Within RPBE//r²SCAN+rVV10, the etch step (*Si)Si(OH)3 + OH(g) → *Si• + Si(OH)4(g) (OH• breaking the last Si-Si back bond; once the site has reacted with 2 H2O) on Si(110) with a full layer of H, one on each top Si atom (1.25 nm² slab cell) (remark: not checked against measurements) is found to have a reaction energy ΔE = E(separated products) − E(separated reactants) of -5.37 eV.